PET-OMat-S (machine-learned potential) gives orthorhombic Mg3Ni6V2Ta (Cmmm) a GH of 53.44 GPa, a Young's modulus E in the Hill approximation of 139.7 GPa, a Poisson's ratio (Hill) of 0.307, a longitudinal acoustic velocity (polycrystalline average) of 5.112 km/s, a speed of sound (shear waves, polycrystal) of 2.698 km/s and a Debye temperature (elastic) of 378.6 K.
B3LYP gives trigonal FeAcLiH6 (P3m1) a calculated lowest direct band-gap energy E_dir of 3.129 eV.
rev-vdW-DF2 predicts that trigonal InGeS3 (P-31m) has a bulk modulus of 33 GPa.
SevenNet-l3i5+D3(BJ) (machine-learned potential) predicts that trigonal InSiTe3 (P-31m) (+0.5% biaxial strain in the (0001) plane) has a volume per atom of 30.9 Å3/atom.